MnScLi2Se4 (P2/m), neutral Se vacancy (next to 3 Li, 2 Mn and 1 Sc), vs. pure elements, 32 atoms/cell | DFT-HSE06 (remark: doubtful: it includes the strain energy of another functional's geometry) | defect formation enthalpy ΔHf: 0.15 eV
SnAl2Sr3Ge (Imm2), neutral Ge vacancy, vs. pure elements, 35 atoms/cell | DFT-r2SCAN | defect formation enthalpy ΔHf: 2.77 eV
Al5Cu7Zr (C2), neutral Cu vacancy (site 1 of 3), vs. pure elements, 26 atoms/cell | DFT-PBEsol | defect formation enthalpy ΔHf: 1.68 eV
ZnCd3Te4 (Pm), neutral Cd antisite on the Zn site, vs. pure elements, 32 atoms/cell | SevenNet-l3i5 (machine-learned potential) | defect formation enthalpy ΔHf: -0.06 eV
ScHfZr6 (Amm2), neutral Sc-on-Zr antisite (site 2 of 4), 32-atom cell, from the pure elements | DFT-PBEsol | defect formation enthalpy ΔHf: -0.08 eV
CuMgCa (P4/nmm), neutral Ca vacancy, vs. pure elements, 48 atoms/cell | SevenNet-l3i5 (machine-learned potential) | defect formation enthalpy ΔHf: 1.43 eV
AlYCO (P6_3mc), neutral C vacancy, vs. pure elements, 32 atoms/cell | DFT-PBEsol | defect formation enthalpy ΔHf: 2.28 eV
Ti2WRu (P4/mmm), neutral W vacancy, 32-atom cell, from the pure elements | DFT-PBEsol | defect formation enthalpy ΔHf: 2.52 eV
Ni8Y3Mg (Cm), neutral Y vacancy (next to 3 Mg, 12 Ni and 1 Y), vs. pure elements, 36 atoms/cell | DFT-HSE06 (remark: doubtful: it includes the strain energy of another functional's geometry) | defect formation enthalpy ΔHf: 1.98 eV
PdTiMg (P4/nmm), neutral Ti vacancy, vs. pure elements, 54 atoms/cell | DFT-HSE06 (remark: doubtful: it includes the strain energy of another functional's geometry) | defect formation enthalpy ΔHf: 3.81 eV
Zr2HfN (Immm), neutral N vacancy, vs. pure elements, 36 atoms/cell | DFT-r2SCAN | defect formation enthalpy ΔHf: 4.60 eV
PtCu6Zn (P4/mmm), neutral Zn-on-Cu antisite (site 1 of 2), 32-atom cell, from the pure elements | DFT-r2SCAN | defect formation enthalpy ΔHf: -0.30 eV
Sn2SSe (R3m), neutral S vacancy, 28-atom cell, from the pure elements | DFT-HSE06 (remark: doubtful: it includes the strain energy of another functional's geometry) | defect formation enthalpy ΔHf: 2.12 eV
MoNb2CN2 (P3m1), neutral N antisite on the C site, vs. pure elements, 24 atoms/cell | TM (remark: doubtful: it includes the strain energy of another functional's geometry) | defect formation enthalpy ΔHf: -1.05 eV
In3GaP2Sb2 (Pm), neutral Sb vacancy (next to 1 Ga and 3 In), 32-atom cell, from the pure elements | mBEEF (remark: doubtful: it includes the strain energy of another functional's geometry) | defect formation enthalpy ΔHf: 1.13 eV
Ge5Si7 (P2), neutral Ge vacancy (site 3 of 3), Ge-rich limit, 48-atom supercell | r²SCAN+SOC (remark: doubtful: it includes the strain energy of another functional's geometry) | defect formation enthalpy ΔHf: 3.84 eV
AlZn3Cu4Ca2 (P-4m2), neutral Cu antisite on the Zn site (5-fold site), vs. pure elements, 30 atoms/cell | DFT-HSE06 (remark: doubtful: it includes the strain energy of another functional's geometry) | defect formation enthalpy ΔHf: 0.28 eV
SnSi4Ge5 (Imm2), neutral Si vacancy (site 3 of 4), vs. pure elements, 30 atoms/cell | DFT-PBEsol | defect formation enthalpy ΔHf: 2.59 eV
Nb5BGe3 (P6_3/mcm), neutral Nb vacancy (17-fold site), vs. pure elements, 36 atoms/cell | MACE-MPA-0 (machine-learned potential) | defect formation enthalpy ΔHf: 2.75 eV
Zn2HgS2Te (P3m1), neutral Hg vacancy, vs. pure elements, 24 atoms/cell | DFT-HSE06 (remark: doubtful: it includes the strain energy of another functional's geometry) | defect formation enthalpy ΔHf: 2.67 eV
SrAgGe3 (I4mm), neutral Sr vacancy, 25-atom cell, from the pure elements | DFT-PBEsol | defect formation enthalpy ΔHf: 2.91 eV
Hg3CdS2Te2 (Amm2), neutral S vacancy, vs. pure elements, 32 atoms/cell | DFT-HSE06 (remark: doubtful: it includes the strain energy of another functional's geometry) | defect formation enthalpy ΔHf: 1.02 eV
Ge2BiInTe5 (P3m1), neutral Te vacancy (site 4 of 5), vs. pure elements, 36 atoms/cell | rVV10 | defect formation enthalpy ΔHf: 1.30 eV
RhLiCs2Cl6 (P-3m1), neutral Li antisite on the Cl site, vs. pure elements, 30 atoms/cell | DFT-PBEsol | defect formation enthalpy ΔHf: 1.50 eV
MoNbS2Se2 (Pm), neutral S vacancy (site 1 of 4), vs. pure elements, 24 atoms/cell | rVV10 | defect formation enthalpy ΔHf: 3.48 eV
Ni9La2Sr (R-3m), neutral Ni vacancy (site 2 of 3), vs. pure elements, 36 atoms/cell | MACE-MPA-0 (machine-learned potential) | defect formation enthalpy ΔHf: 0.43 eV
Hg2Cd2PbSe5 (P1), neutral Hg antisite on the Se site (next to 3 Cd and 1 Hg), vs. pure elements, 30 atoms/cell | AM05 (remark: doubtful: it includes the strain energy of another functional's geometry) | defect formation enthalpy ΔHf: 2.09 eV
HfWZn4 (F-43m), neutral Zn-on-W antisite, 24-atom cell, from the pure elements | LAK (remark: doubtful: it includes the strain energy of another functional's geometry) | defect formation enthalpy ΔHf: -0.45 eV
Zr2S3 (C2/m), neutral Zr vacancy (site 3 of 3), S-rich limit, 30-atom supercell | PET-OMat-S (machine-learned potential) | defect formation enthalpy ΔHf: -1.27 eV
SrCsF3 (P4/mbm), neutral Cs antisite on the Sr site, vs. pure elements, 40 atoms/cell | r²SCAN+D3(BJ) (remark: doubtful: it includes the strain energy of another functional's geometry) | defect formation enthalpy ΔHf: 7.79 eV
Ni4MgAs2 (P4_2/mnm), neutral Ni antisite on the Mg site, vs. pure elements, 28 atoms/cell | DFT-HSE06 (remark: doubtful: it includes the strain energy of another functional's geometry) | defect formation enthalpy ΔHf: 0.90 eV
K2RbH2F (I4/mmm), neutral Rb antisite on the K site, vs. pure elements, 30 atoms/cell | SevenNet-l3i5 (machine-learned potential) | defect formation enthalpy ΔHf: 0.12 eV